{"formula": "Ir₄Ni₅(110) surface", "sg": "I4/mmm", "case": "11.0 Å thick film", "xc": "r2SCAN+rVV10", "E_vac − E_F [eV]": 5.32}
{"formula": "CaCo₄In₆(001) surface", "sg": "I4̄2m", "case": "14.3 Å thick film", "xc": "HISS", "E_vac − E_F [eV]": 4.61}
{"formula": "W₂ReS₃Se₃", "sg": "Cm", "case": "2D slab, 1L nanosheet", "xc": "r2SCAN+D3(BJ)", "remark": "doubtful", "E_vac − E_F [eV]": 3.69}
{"formula": "Zr₃Ag₅", "case": "(110) surface slab, thickness ≈ 7 Å, Au substituted for the outermost Ag", "xc": "PBEsol", "E_vac − E_F [eV]": 4.32}
{"formula": "Ni₃Ge", "case": "(100) surface slab, thickness ≈ 9 Å, Ru substituted for the outermost Ni", "xc": "PBEsol", "E_vac − E_F [eV]": 4.93}
{"formula": "Ba₂Bi₂O₂Te₃(010) surface", "sg": "C2/m", "case": "6.5 Å thick film", "xc": "LDA", "E_vac − E_F [eV]": 4.21}
{"formula": "Al₂BAs₃(100) surface", "sg": "I4̄m2", "case": "9.4 Å thick film", "xc": "PBEsol", "E_vac − E_F [eV]": 4.81}
{"formula": "Y2IrIn", "sg": "P4/mmm", "case": "(110) surface, 9.7 Å film", "xc": "HSE06", "E_vac − E_F [eV]": 3.48}
{"formula": "Ir₂ZnAl(110) surface", "sg": "Fm3̄m", "case": "10.6 Å thick film", "xc": "r2SCAN+SOC", "E_vac − E_F [eV]": 4.98}
{"formula": "ordered Hf₁.₅Zr₀.₅CSn(112̄0) surface", "sg": "P3m1", "case": "8.3 Å thick film", "xc": "HSE06", "E_vac − E_F [eV]": 3.64}
{"formula": "NaTlO₂(001) surface", "sg": "I4₁/amd", "case": "9.4 Å thick film", "xc": "r2SCAN+D3(BJ)", "remark": "doubtful", "E_vac − E_F [eV]": 5.42}
{"formula": "RhAl₃(112̄0) surface", "sg": "P6₃/mmc", "case": "8.5 Å thick film", "xc": "MS0", "E_vac − E_F [eV]": 4.51}
{"formula": "Sc5ZrRu6", "sg": "Immm", "case": "(001) surface, 13.5 Å film", "xc": "HISS", "E_vac − E_F [eV]": 4.06}
{"formula": "HfAuN", "case": "(010) film, about 10 Å thick (on the ordered crystal's own axes), with Hg for the outermost Au", "xc": "HISS", "remark": "doubtful", "E_vac − E_F [eV]": 3.89}
{"formula": "Sc3Ru2Al", "sg": "P4/mmm", "case": "(110) surface, 9.1 Å film", "xc": "optB88-vdW", "E_vac − E_F [eV]": 4.25}
{"formula": "MoNi₅(101̄0) surface", "sg": "P6̄2m", "case": "11.3 Å thick film", "xc": "LDA", "E_vac − E_F [eV]": 4.97}
{"formula": "Sr₂AgAl(010) surface", "sg": "P2₁/m", "case": "11.6 Å thick film", "xc": "vdW-DF3-opt2", "E_vac − E_F [eV]": 2.99}
{"formula": "Nb₃W₃Mo₂(010) surface", "sg": "Immm", "case": "9.0 Å thick film", "xc": "r²SCAN", "E_vac − E_F [eV]": 4.59}
{"formula": "titanium(II) selenide(112̄0) surface", "sg": "P6̄m2", "case": "10.1 Å thick film", "xc": "PBEsol", "E_vac − E_F [eV]": 3.76}
{"formula": "CaY₂Te₃(112̄0) surface", "sg": "P3̄m1", "case": "10.9 Å thick film", "xc": "HSE06", "E_vac − E_F [eV]": 2.74}
{"formula": "Sc3Te4", "sg": "C2/m", "case": "(001) surface, 18.8 Å film", "xc": "vdW-DF2", "E_vac − E_F [eV]": 4.60}
{"formula": "WRu12", "sg": "Im-3", "case": "(001) surface, 3.6 Å film", "xc": "r²SCAN", "E_vac − E_F [eV]": 4.64}
{"formula": "Y₃CBi(101̄0) surface", "sg": "P6₃/mmc", "case": "5.8 Å thick film", "xc": "r²SCAN", "E_vac − E_F [eV]": 3.49}
{"formula": "ScZrRuAg(110) surface", "sg": "P4mm", "case": "4.5 Å thick film", "xc": "PBEsol", "E_vac − E_F [eV]": 3.71}
{"formula": "Y₄CoAg(100) surface", "sg": "C2/c", "case": "8.1 Å thick film", "xc": "BEEF-vdW", "remark": "doubtful: the cells may differ in a second way, such as a distortion that only some of them made, so their differences needn't come from the stated change", "E_vac − E_F [eV]": 3.31}
{"formula": "LaNiSiN(100) surface", "sg": "P4/nmm", "case": "7.6 Å thick film", "xc": "BEEF-vdW", "E_vac − E_F [eV]": 3.25}
{"formula": "lithium metatantalate(010) surface", "sg": "Cmcm", "case": "3.8 Å thick film", "xc": "PBEsol", "E_vac − E_F [eV]": 5.57}
{"formula": "Ti₄Ta₄W₃(110) surface", "sg": "C2/m", "case": "8.9 Å thick film", "xc": "PBEsol", "E_vac − E_F [eV]": 4.40}
{"formula": "Sc₅Ni₄Zn(110) surface", "sg": "P4/mmm", "case": "6.7 Å thick film", "xc": "r²SCAN", "E_vac − E_F [eV]": 3.64}
{"formula": "CaPt2AlSi", "sg": "P4/nmm", "case": "(100) surface, 12.4 Å film", "xc": "r²SCAN", "E_vac − E_F [eV]": 3.96}
{"formula": "CrMnIrSi(110) surface", "sg": "F4̄3m", "case": "4.1 Å thick film", "xc": "HSEsol", "E_vac − E_F [eV]": 4.37}
{"formula": "TiPtAuCu(100) surface", "sg": "I4̄m2", "case": "7.8 Å thick film", "xc": "HSE06", "E_vac − E_F [eV]": 4.99}